First-principles data

Within r2SCAN+rVV10, (Ca, Zr) co-doped layered hexagonal AlN with 8.33% Ca and 8.33% Zr on the cation sites, layers held flat (+1% biaxial strain relative to the wurtzite phase's (0001) plane, one Al40Ca4Zr4N48 SQS cell) (remark: not checked against measurements) is found to have an energy relative to the wurtzite film of 297.3 meV per formula unit.

Within LDA, layered hexagonal (held flat) GaN with In on 16.7% of the cation sites (clamped to the wurtzite phase's (0001) plane at +3% biaxial strain, one quasi-random Ga40In8N48 cell) (remark: not checked against measurements) is found to have an energy relative to the wurtzite film of 413.1 meV per formula unit.

Within r2SCAN+rVV10, (Zn, Hf) co-doped layered hexagonal GaN with 16.7% Zn and 16.7% Hf on the cation sites, layers held flat (0% biaxial strain relative to the wurtzite phase's (0001) plane, one Ga32Zn8Hf8N48 SQS cell) (remark: not checked against measurements) is found to have an energy relative to the wurtzite film of 373.6 meV per formula unit.

Within LDA, layered hexagonal (held flat) ZnO with Ca on 25% of the cation sites (clamped to the wurtzite phase's (0001) plane at +1% biaxial strain, one quasi-random Zn36Ca12O48 cell) (remark: not checked against measurements) is found to have an energy relative to the wurtzite film of 135.0 meV per formula unit.

layered hexagonal (held flat) GaN with Gd on 33.3% of the cation sites (clamped to the wurtzite phase's (0001) plane at 0% biaxial strain, one quasi-random Ga32Gd16N48 cell) was studied in r2SCAN (remark: not checked against measurements), where its energy relative to the wurtzite film equals 344.4 meV per formula unit.

Within r2SCAN+rVV10, (Mg, Hf) co-doped layered hexagonal AlN with 16.7% Mg and 16.7% Hf on the cation sites, layers held flat (0% biaxial strain relative to the wurtzite phase's (0001) plane, one Al32Mg8Hf8N48 SQS cell) (remark: not checked against measurements) is found to have an energy relative to the wurtzite film of 254.2 meV per formula unit.

Within HSE06 on r2SCAN+rVV10 geometries, (Ca, Hf) co-doped layered hexagonal AlN with 8.33% Ca and 8.33% Hf on the cation sites, layers held flat (0% biaxial strain relative to the wurtzite phase's (0001) plane, one Al40Ca4Hf4N48 SQS cell) (remark: not checked against measurements) is found to have an energy relative to the wurtzite film of 363.0 meV per formula unit.

Within LDA, ZnO with 8.33% cation-site Be doping in the layered-hexagonal (h-BN-type) phase, layers held planar (0% biaxial strain relative to the wurtzite phase's (0001) plane, one Zn44Be4O48 SQS cell) (remark: not checked against measurements) is found to have an energy relative to the wurtzite film of 263.7 meV per formula unit.